Computed values

CuPt-type GaAs0.5Sb0.5 by r2SCAN+D4 (remark: doubtful: it includes the strain energy of another functional's geometry) => formation energy -0.29 eV per atom
tetragonal Al3MoTi4 (P4/mmm, No. 123) by BEEF-vdW => formation energy -0.33 eV per atom
trigonal AlO3Sn (P-31m, No. 162) by MS-PBEl => formation energy -2.14 eV per atom
MgPd5 (Cmmm) by r2SCAN+SOC => formation energy -0.34 eV per atom
monoclinic CdMgPbTe4Zn (P2/m, No. 10) by BLYP (remark: doubtful: it includes the strain energy of another functional's geometry) => formation energy -0.37 eV per atom
orthorhombic vanadium carbide (Cmcm, No. 63) by PET-OMat-S (machine-learned potential) => formation energy -0.05 eV per atom; vs measured: VC (cubic face-centered, Fm-3m): formation enthalpy -24.1 kcal/mol, or -0.523 eV/atom
TiMoGe (I4/mmm) by r2SCAN+SOC (remark: doubtful: it includes the strain energy of another functional's geometry) => formation energy -0.46 eV per atom
monoclinic ordered NaInSe1.5Te0.5 (C2, No. 5) by SevenNet-l3i5 (machine-learned potential) => formation energy -0.77 eV per atom
trigonal HfN6VZr4 (P3m1, No. 156) by N12 (remark: not the ground state; doubtful) => formation energy -1.52 eV per atom
monoclinic GaInN3Sc (P2/m, No. 10) by AM05 (remark: doubtful: it includes the strain energy of another functional's geometry) => formation energy -0.71 eV per atom
orthorhombic AlCaSi (Cmcm, No. 63) by optB86b-vdW => formation energy -0.39 eV per atom
orthorhombic C2CaNi (Amm2, No. 38) by r2SCAN+rVV10 => formation energy -0.30 eV per atom
PdNb2S6 (C2/m) by r2SCAN+rVV10 => formation energy -1.05 eV per atom
BaZnOS (Cmcm) by DFT-PBEsol => formation energy -1.88 eV per atom
MgPd5Al4 (P4/mmm) by hybrid DFT (HSE06) (remark: doubtful: it includes the strain energy of another functional's geometry) => formation energy -1.03 eV per atom
tetragonal Al2PdSrZn (I4mm, No. 107) by optB88-vdW => formation energy -0.58 eV per atom
monoclinic Al3GaSb2SnTe (Cm, No. 8) by DFT (r2SCAN) => formation energy -0.21 eV per atom
cubic BRh6Sc2 (Fm-3m, No. 225) by DFT-PBEsol => formation energy -0.77 eV per atom
tetragonal Cd2Cl7Na3 (I4/mmm, No. 139) by DFT-PBEsol => formation energy -1.37 eV per atom
rhombohedral ordered ScSi0.5Ge0.5Se3 (R3, No. 146) by HSE06+D3(BJ) => formation energy -1.19 eV per atom
tetragonal GeIn2N4Zn (I-42m, No. 121) by AM05 => formation energy -0.15 eV per atom
Na2HgSnSe2S2 (C2) by DFT-PBEsol => formation energy -0.64 eV per atom
LaPdZnGa2 (I-4m2) by DFT (r2SCAN) => formation energy -0.71 eV per atom
trigonal Mo5Ta4 (P-3m1, No. 164) by DFT-PBEsol => formation energy -0.19 eV per atom